Simulation summary

formula, space group, system, functional, remark, result
Bi2TeSe5, Cmcm, (010) surface, r2SCAN+rVV10, -, specific surface energy 0.2 J/m2
ordered In0.25Al0.75As, "P-43m, no. 215", aluminum-site chromium, "the study of a defect (r2SCAN, against HSE06's band edges)", -, "defect formation energy E_f (E_F at midgap, most favorable chemical potentials) 1.30 eV"
zinc orthostannate (Zn2SnO4), "Pbam, no. 55", -, r2SCAN+rVV10, -, ΔH_f -1.8 eV atom⁻¹
ZrBe8Sn7As12P4, "P1, no. 1", (120) facet, DFT (r2SCAN), may be polar, specific surface energy 0.9 J/m2
Pb16Zn4Ti4Nb7AsO48, "Cm, no. 8", (010) facet, DFT (r2SCAN), -, specific surface energy 0.8 J/m2
orthorhombic zinc germanium nitride, -, (010) facet, DFT (r2SCAN), -, E_vac − E_CBM (semilocal DFT) 4.00 eV; ionization energy (IE) calculated with a semilocal XC functional 6.29 eV
KTlCO3, "C2/c, no. 15", (102) facet, r2SCAN+rVV10, -, E_vac − E_CBM (semilocal DFT) 1.18 eV; ionization energy (IE) calculated with a semilocal XC functional 4.83 eV
Sb4O4Se3, "Amm2, no. 38", -, hybrid DFT (HSE06), -, calculated E_gap 0.8 eV